rev-vdW-DF2 run on Sn3TaSe2 [P63/mmc, hexagonal] finished: formation enthalpy = -0.40 eV per atom
r2SCAN+U run on K2CuO2 [Immm, orthorhombic] finished: formation enthalpy = -1.19 eV per atom